Simulation summary

Ba2Ir3O8 in C2/m
functional: HSEsol
remark: doubtful: the average over energy may be far from the value at the Fermi level itself, and can even change the other way
density of states within about 0.4 eV of the Fermi level: 0.218 states/eV per atom

ordered In0.2Al0.8P0.4As0.6 in I-4m2, No. 119, neutral point defect Al(As) (next to 4 Al), supercell size: 30 atoms
functional: SCAN+rVV10
net spin moment of the cell: 2 μB
largest spin moment on one atom: 0.170 μB